First-principles data

DFT-r2SCAN gives BP in F-43m (in tension along [100], other stresses relaxed) (remark: past the first instability in r2SCAN) a min. B-P distance at max. stress (neighbors defined at zero strain) of 2.21 Å and a max. B-P interatomic distance at max. stress (zero-strain neighbor list) of 2.21 Å.